Computed values

SevenNet-0 (machine-learned potential) gives V substituting for Rh in L12 TaRh3 in Pm-3m (1 in 24) a substitutional energy of 0.31 eV.

r2SCAN meta-GGA gives a S atom occupying an O lattice site (site 3 of 3) in BaI2O6 in No. 15 (on 1 of 24 sublattice sites) a substitutional energy of 2.65 eV.